DFT results

When Mg2HfO4 in C2/m (-2.25% biaxial strain in the (100) plane, other dimensions held) is calculated with r2SCAN meta-GGA (remark: without LO-TO splitting), the highest-frequency Γ mode without LO–TO splitting is 776 1/cm.
We ran r2SCAN meta-GGA on Ba4Zn3AgGe4 in I-42m and found that its theoretical density is 5.879 g/cc, its mean nearest-neighbor separation is 2.904 Å, its lattice parameter a is 6.455 Å, its length of lattice vector c is 15.51 Å and its average of the 4 shortest interatomic distances from the Ag site is 2.777 Å.
When LiSr2NSe in P4/mmm is calculated with MN12-SX, the computed electronic band gap is 1.08 eV.
When WRh₂ in No. 71 is calculated with PET-OMat-S (machine-learned potential), the arithmetic mean of the Voigt and Reuss shear moduli is 119.7 GPa, the Young's modulus (Voigt–Reuss–Hill average) is 311.2 GPa, the VRH Poisson's ratio is 0.300, the longitudinal wave speed c_L in a polycrystal is 5.337 km/s, the transverse elastic wave velocity in the polycrystal is 2.851 km/s and the θ_D^el is 387.5 K.
When BeZn2Se2Te in P3m1 is calculated with PET-OMat-S+D3(BJ) (machine-learned potential), the atomic volume is 22.3 Å³/atom.
We ran rMS-RPBEl on Co₂LiSn in No. 225 (same cell size and shape as Co₂FeSn) and found that its total magnetic moment per atom is 0.00 μB/atom.
We ran MGGAC on MnNiPdO₆ in No. 149 and found that its hole effective mass (harmonic mean over directions) is 3.019 m₀ and its maximum spin magnetic moment on a single atom is 2.866 Bohr magnetons.
We ran GGA-PBEsol on ordered ZnAl₁.₅In₀.₅O₄ in No. 166 and found that its atomic volume is 10.2 Å³/atom.
We ran optB88-vdW on MgSnSe2 in P-3m1 and found that its E_f is -0.90 eV per atom.
When Zr₂AuCu in No. 25 is calculated with GGA-PBEsol, the frequency of the lowest Γ-point optical mode (negative values denote imaginary frequencies) is 69.90 1/cm.
When Na₂SrS₂ in No. 164 is calculated with GGA-PBEsol, the computed min. direct gap is 2.871 eV.
We ran r2SCAN meta-GGA on InBiSe₂ in No. 160 and found that its atomic volume is 30.3 Å³/atom.
When K₂PdO₂ in No. 71 is calculated with HSE06@PBE, the computed min. direct gap is 3.442 eV.
When ordered Mg₀.₂₅Zn₀.₇₅S₀.₅Se₀.₅ in No. 160 (under uniaxial strain of +0.5% in the [0001] direction) is calculated with r2SCAN meta-GGA, the elastic strain energy is 0.181 meV/atom and the tension-positive uniaxial stress is 0.528 GPa.
When AlBP₂ in No. 160 is calculated with HSE06 hybrid DFT, the computed electronic band gap is 1.34 eV.
We ran PET-MAD-S 1.6 (machine-learned potential) on Sr₂MgP₂ in No. 36 and found that its E_f is -1.24 eV per atom.
We ran BEEF-vdW on B₃N₂P in No. 156 and found that its E_f is -0.42 eV per atom.
When Sr₄Ti₃O₁₀ in No. 139 (-0.5% (001) biaxial strain) is calculated with rigid-ion Morse (force field), the elastic strain energy is 0.448 meV/atom and the direction-averaged in-plane stress σ_ip (positive for tension) is -1.141 GPa.
When Hf₂TiMnAl₃ in No. 183 is calculated with r2SCAN meta-GGA (remark: doubtful), the E_f is -0.35 eV per atom.
When YHfCu2 in P4/mmm is calculated with GGA-PBEsol, the E_f is -0.15 eV per atom.
When MnP-type NiSi ((001) biaxial strain, ε_∥ = +4.5%, ε_⊥ = 0) is calculated with LAK, the density of states N(E) averaged over approximately E_F ± 0.2 eV is 0.304 states/eV per atom, the elastic strain energy is 55.45 meV/atom and the direction-averaged in-plane stress σ_ip (positive for tension) is 14.18 GPa.
We ran vdW-DF-cx on NaAgZnSnS₄ in No. 82 and found that its computed electronic band gap is 0.87 eV.
We ran rVV10 on ordered AuTlI₁.₅Br₂.₅ in No. 1 (+1.5% (001) biaxial strain) and found that its elastic strain energy is 1.118 meV/atom and its direction-averaged in-plane stress σ_ip (positive for tension) is 0.325 GPa.
We ran r2SCAN meta-GGA on AgGeSb in No. 186 (same cell size and shape as NaGeSb) and found that its density of states N(E) averaged over approximately E_F ± 0.2 eV is 0.251 states/eV per atom.